| formula | symmetry | system | functional | mean radial shift ⟨Δr⟩ of the defect's first neighbours (negative if inward) [Å] | largest displacement of a host atom [Å] |
|---|---|---|---|---|---|
| Hg6SSe2Te3 | P3m1 | neutral Se vacancy (site 1 of 2), 36-atom cell | r2SCAN | 0.016 | 1.949 |
| Nb₆AlSb | Pm-3 | Nb_{Sb}[0], supercell size: 32 atoms | PBE | -0.023 | 0.030 |